Simulation summary

RbK3Na2Bi2 [P3m1] | r²SCAN-L | calculated widest DOS gap near the Fermi level EF 0.206 eV | calculated gap between the highest occupied and lowest unoccupied levels 0.206 eV
Cd3SnTe4 [I-42m], neutral Cd-on-Sn antisite, 32-atom cell | vdW-DF2 | calculated widest DOS gap near the Fermi level EF 0.406 eV | calculated gap between the highest occupied and lowest unoccupied levels 0.406 eV